formula, case, method, remark, RA_doped − RA_clean [fΩ m²], specific resistance (resistance × area) [fΩ m²], mean probability of electron backscattering at the interface [%], Landauer conductance per unit cross-sectional area [×10¹⁵ S/m²]
bcc W Σ3 (111)[1-10] symmetric tilt GB with N at the boundary, "interstitial, 1.44 solute atoms per nm²", LAK + Landauer transport, the same calculation in r2SCAN missed its lab check on pure metals' clean boundaries; may not be converged, -0.13, 1.55, 53.3, 0.3444
fcc Ir Σ7(321)[-111] symmetric tilt GB with N solute, "interstitial, 1.21 solute atoms per nm²", LAK + Landauer transport, the same calculation in r2SCAN missed its lab check on pure metals' clean boundaries; may not be converged, -0.042, 0.775, 60.4, 0.7799
Ni at the Σ3(111)[1-10] coherent twin boundary in fcc Rh, "substituting for Rh, 1.33 solute atoms per nm²", LDA + Landauer transport, the same calculation in r2SCAN missed its lab check on pure metals' clean boundaries; what a magnetic solute adds depends strongly on the functional; the functionals differ on the solute's moment; may not be converged; its magnetic state is unsure, 0.031, 0.108, 19.3, 1.779
Cl solute at the Σ19(331)[1-10] STGB in fcc Cu, "substituting for Cu, 0.9 solute atoms per nm²", r2SCAN + Landauer transport, this method missed its lab check on pure metals' clean boundaries; may not be converged, 0.122, 0.376, 30.3, 0.8057